DFT results

When Sr₃CaNi₂W₂O₁₂ (space group #1) is calculated with r²SCAN+U and HSE06 (remark: signs depend on the cell's orientation), the piezoelectric strain coefficient d21 is 0.3 pC/N, the piezoelectric strain coefficient d22 is 0.7 pC/N, the piezoelectric strain coefficient d23 is -0.6 pC/N, the piezoelectric strain coefficient d24 is -1.6 pC/N, the piezoelectric strain coefficient d25 is -0.3 pC/N and the piezoelectric strain coefficient d26 is -0.5 pC/N.

When MgTiRhGa (space group #216) is calculated with DFT (r2SCAN) (remark: signs depend on the cell's orientation), the r41 is -0.81 pm/V.

When MoP₂O₈ (space group #18) is calculated with r²SCAN+rVV10 (remark: without LO-TO splitting), the highest Γ-point phonon frequency is 1296 1/cm.

We ran r²SCAN+rVV10 on Cu₂HgGeTe₃S (space group #8) (remark: may be too low, without LO-TO splitting) and found that its largest phonon frequency in the Brillouin zone is 329 1/cm.

We ran DFT (r2SCAN) on In₇RhGeO₈ (space group #216) and found that its averaged LO-phonon energy ELO is 51 meV.

We ran r²SCAN+SOC on La₂HfN₂Se₂ (space group #139) (remark: The undoped crystal's own electrons and holes change the coefficient by 10 μV/K or more up to 10¹⁸ per cm³ at 900 K, and the second set's often at heavier doping and lower temperature too. Those values hang on the gap, and on giving electrons and holes the same relaxation time. r2SCAN usually makes a gap too narrow. HSE06 gives these bands a gap of 1.59 eV) and found that its intrinsic a-axis conductivity per unit relaxation time (σa/τ) at T = 600 K is 0.00034 ×10¹⁸ per Ω m s, its intrinsic a-axis conductivity per unit relaxation time (σa/τ) at T = 900 K is 0.017 ×10¹⁸ per Ω m s, its undoped electrical conductivity over relaxation time along the c axis at 600 K is 3e-05 ×10¹⁸ per Ω m s and its undoped electrical conductivity over relaxation time along the c axis at 900 K is 0.0019 ×10¹⁸ per Ω m s.

We ran DFT (r2SCAN) on BaCu(CO₃)F₂ (space group #176) (300 K) and found that its lattice thermal conductivity along the a axis within a single 100 nm grain is 1.6 W/(m K), its κL ∥ b (within one 100 nm grain) is 1.6 W/(m K) and its c-axis κph within one 100 nm crystallite is 1.7 W/(m K).

When Bi₅Nb₃O₁₅ (space group #30) is calculated with r²SCAN and r²SCAN+rVV10, the largest electronic linear electro-optic coefficient r^el is 1.26 pm/V.

We ran DFT (r2SCAN) on TmPS (space group Pnma) (at 600 K) and found that its lattice contribution to the thermal conductivity is 3.1 W/(m K), its lattice thermal conductivity κ_pure of isotopically pure material is 3.1 W/(m K), its lattice thermal conductivity at a grain size of 100 nm is 2.6 W/(m K), its lattice thermal diffusivity is 1.5 mm²/s, its heat capacity at constant volume (Cv) is 2.12 MJ/(m³ K) and its heat-capacity-weighted anharmonic phonon linewidth as a percentage of frequency is 2.2.

We ran r²SCAN+U on Ba4Mn3ZrO12 (space group R-3m) (at 600 K) and found that its phonon frequency below which 50% of the heat is carried for a grain size of 100 nm is 76 1/cm and its phonon frequency below which 90% of the heat is carried for a grain size of 100 nm is 316 1/cm.

When KTlO₂ (space group #166) is calculated with r²SCAN+SOC (remark: The undoped crystal's own electrons and holes change the coefficient by 10 μV/K or more up to 10¹⁸ per cm³ at 900 K, and the second set's often at heavier doping and lower temperature too. Those values hang on the gap, and on giving electrons and holes the same relaxation time. r2SCAN usually makes a gap too narrow. HSE06 gives these bands a gap of 2.04 eV), the intrinsic Seebeck coefficient at 900 K is -556 μV/K.

When Cu₂SiSe₃ (space group #36) (600 K) is calculated with DFT (r2SCAN), the lattice thermal conductivity along the a axis within a single 100 nm grain is 1.1 W/(m K), the κL ∥ b (within one 100 nm grain) is 1.1 W/(m K) and the c-axis κph within one 100 nm crystallite is 1.2 W/(m K).